First-principles data

formula  symmetry  functional  remark  energy of mixing from Sb4Te3 and As4Te3 in the R-3m structure [meV/atom]
SbAs3Te3  Cm  MS0  doubtful: it includes the strain energy of another functional's geometry  0.706